1. Ga₇N₂P₂As₃ (R3m, rhombohedral), under biaxial strain of +0.75% in the (0001) plane: HSE06 atomic volume 19.0 Å³ per atom
2. TiSn₂C₃ (P6₃mc, hexagonal): DD-r²SCANH computed band gap 1.72 eV
3. B₇As₂Sb₅ (R3m, rhombohedral): WC computed min. direct gap 0.996 eV
4. RbMg₄P₂As (P4/mmm, tetragonal): PET-OMat-S+D3(BJ) (machine-learned potential) atomic volume 23.9 Å³ per atom